Calculated properties

C16H14N2O (space group P21/m) | r2SCAN+rVV10 | ΔE(VB1–VB2) 0.45 eV
LaIrO3 (space group Pnma) | DFT (r2SCAN) | ΔE(VB1–VB2) 0.29 eV
AgGeCl3 (space group R3c) | r2SCAN+rVV10 | ΔE(VB1–VB2) 0.08 eV
orthorhombic potassium silver vanadium selenide (K₂AgVSe₄) (space group Fddd) | r2SCAN+rVV10 | ΔE(VB1–VB2) 0.07 eV